| Compound | Space group | Case | Theory | Electron work function [eV] |
|---|---|---|---|---|
| (110)-oriented NTiZr3 surface | C2/m, No. 12 | terminated by a half layer of N over Ti | r²SCAN | 3.89 |